Simulation summary

| Crystal | Case | Method | Remark | Result |
|---|---|---|---|---|
| a free-standing (001) film of 6 cation layers cut from monoclinic (P21/c) HfO2 | 2×1 cell, bare, doped with 1 Al for Hf and 1 interstitial H per 53 Å² cell, dopants in the outermost cation layer | LDA on r2SCAN+rVV10 geometries | not checked against measurements | dopant solution energy (sources: corundum and H$_2$O, sink: monoclinic HfO$_2$) -1.478 eV per Al; change in the vacuum level difference across the slab relative to the undoped slab (surface closer to the dopants minus surface farther away) -0.15 eV |
| free-standing (100) slab of polar orthorhombic (Pca21) ZrO$_2$ with 6 cation layers | polar c direction, nothing adsorbed, each 51 Å² 1×2 cell with 1 O vacancy and 2 Al in place of Zr, Al in the second cation plane from the top | r2SCAN+rVV10 | not checked against measurements; the doped film is only metastable | ΔE$_{sol}$ vs. corundum and monoclinic ZrO$_2$ 0.837 eV per Al; change in the vacuum level difference across the slab relative to the undoped slab (surface closer to the dopants minus surface farther away) -0.11 eV |